Calculated properties

According to r2SCAN meta-GGA, a Zn atom (bonded to 4 O; 2.84 Å from the defect) at interstitial H (charge -1; as a hydroxyl; nearest metals In at 2.3 Å, Zn at 2.5 Å, In at 2.6 Å, Zn at 2.8 Å and In at 2.9 Å) in In-Ga-Zn oxide (amorphous, 4:2:3 metal atomic ratio) (remark: not checked against measurements; a learned potential made the glass; metals trap two of the electrons, and in HSE06 such forms are almost never as stable as charge +1; includes a lasting rearrangement of the glass; without the cell's charged background, about 0.2 eV higher per unit of positive charge; with the core hole its sign may differ) has an initial-state Zn 1s core-level binding energy shift relative to the Zn average in the defect-free film of 0.46 eV and a ΔEB(Zn 1s, initial state) with respect to the same site in the defect-free cell of 0.33 eV.